MnPtSb in No. 216, Ge dopant on a Sb site, substitution level 1/8; LAK; average DOS within approximately ±0.4 eV of the Fermi level: 0.329 states/eV per atom; spin polarization P close to the Fermi level: 40.18 %; total magnetic moment per cell: 32.6 μ_B; max. atomic spin moment ms: 4.200 μ_B
paraelectric SbSI in No. 62, Se dopant on an I site, substitution level 1/8; DFT (LDA) (remark: doubtful: it includes the strain energy of another functional's geometry); substitution energy: 1.95 eV
KNaTa2O6 in R3; DFT (r2SCAN); calculated density: 6.149 g cm⁻³; mean NN distance: 2.045 Å; unit-cell edge length a: 5.407 Å; lattice constant c: 16.64 Å; mean bond length at the Na site for 6-fold coordination: 2.493 Å; mean bond length at the K site for 6-fold coordination: 2.651 Å
ScBiSb2Te6 in No. 8; r2SCAN+rVV10 (remark: doubtful); CBM effective mass: 0.46 m₀
ZnGePAs in No. 160; SevenNet-0 (machine-learned potential); heat of formation: -0.12 eV atom⁻¹
PtPd5Si3 in Amm2, (010) surface, 11.1 Å film; DFT-PBEsol; average DOS within approximately ±0.2 eV of the Fermi level: 0.270 states/eV per atom
ilmenite CdTiO3 in No. 148, (10-11) slab, 13.0 Å slab; DFT (r2SCAN); mean NN distance: 1.929 Å; slab thickness between the outermost nuclei: 12.45 Å; shortest interatomic distance: 1.764 Å
Ra, film with its surfaces parallel to the (110) planes, film thickness ~11 Å; DFT (r2SCAN); average DOS within approximately ±0.2 eV of the Fermi level: 0.915 states/eV per atom